Formula; Space group; Theory; Remark; Magnetic moment [μB per atom]
SrRu2O6; C2/m; r2SCAN; -; 0.00
NiFeN; P4/mmm; PBE; -; 0.00
dirubidium telluride; P4/nmm; PBE; -; 0.00
NbAsTe; Immm; r2SCAN+rVV10; -; 0.00
Li2MgSnSe4; Pc; r2SCAN+rVV10; -; 0.00
CsGaSnTe4; I222; r2SCAN+rVV10; -; 0.00
Ag2BaTiS4; Fddd; PBE; -; 0.00
K3As7; P-1; r2SCAN+rVV10; -; 0.00
CdXe2Br2; P-3m1; rev-vdW-DF2; -; 0.00
Pb3Te2Se; Imm2; r2SCAN+rVV10; -; 0.00
BiIrSe3; Pnma; r2SCAN+D4; -; 0.00
lutetium monobismuthide; Pm-3m; r2SCAN; -; 0.00
KAl2F7; P4/mmm; r2SCAN; -; 0.00
TlCr3Se5; C2/m; r2SCAN; -; 1.00
V2RhB2; Cmmm; r2SCAN; -; 0.00
Be2SeS; I-42d; HSE06; -; 0.00
ZnFe2(AsO4)2(OH)2; P21/c; r2SCAN+U; -; 0.00
TaPdPt; Ama2; r2SCAN; -; 0.00
GdPtGeH; P-6m2; r2SCAN; -; 0.00
LiCoNbO4; P4122; r2SCAN+U; -; 0.00
CaOsSb; Pnma; r2SCAN; -; 0.00
Ga3CrTe5; P3m1; r2SCAN+rVV10; the magnetic order is undecided; 0.33
Na6Pb3P4S16; R3m; r2SCAN; -; 0.00
Li3SCl; R-3m; r2SCAN; -; 0.00